Computed values

Q: What does r2SCAN give for the (100) Cd₂MgO₃ surface (Cmc2₁) (15.8 Å thick layer)?
A: The valence band maximum below the vacuum level is 6.00 eV.